formula; system; method; remark; core-level Ru 3d5/2 binding energy (from the Fermi level, calibrated to one measured line) [eV]; core-level Ru 3d5/2 binding-energy shift (relative to the substrate's own line) [eV]
Ru(0001) with a quarter monolayer of atomic oxygen adsorbed at hcp hollows in a (2×2) arrangement; "surface Ru atom (bonded to H, O and 9 Ru, and to Si of the adsorbate; 1.0 Å below the adsorbate-free surface's top heavy atom) beside intact adsorbed SiH2(NEt2)2, areal coverage of 0.57 per square nanometer"; RPBE ΔSCF on r²SCAN+rVV10 geometries; "its lab check passed, but had no case like this; partly dissociated, with a bond stretched by over 18%; at best metastable, as a reacted form is lower; a bond of the surface opens"; 280.16; 0.16